Computed values

We ran DFT (r2SCAN) on Sc2CO (R-3m) and found that its volume is 12.0 Å³/atom. When the sodium zinc fluoride Na₂ZnF₄ (Pbca) is calculated with DFT (r2SCAN), the volume is 12.5 Å³/atom.